MgZnS2 (Pmc21), (100) surface, ending in ZnS over MgS, from the bulk band edges / r²SCAN / ionisation energy: 6.94 eV
α-Al$_{2}$O$_{3}$, N$_{\mathrm{O}}$–Y$_{\mathrm{Al}}$ complex / HSE / metastable (2+/+) level relative to the valence band maximum: 1.07 eV / metastable (2+/+) level's depth below the conduction band minimum: 7.03 eV
Mo$_{x}$V$_{1-x}$Si$_{2}$ (x = 0.762) (No. 180), randomly mixed alloy / r²SCAN / mixing energy: -2.9 meV/atom / symmetric Margules parameter W: -0.049 eV per shared site / net spin magnetic moment per atom: 0.00 Bohr magnetons per atom / density ρ: 5.97 g/cc / excess volume relative to Vegard's law: 0.1 %
Heusler GaMnRu$_{2}$, (111) surface, terminated by a half layer of Ga, with Ru beneath / r²SCAN / surface energy per unit area: 3.01 J/m2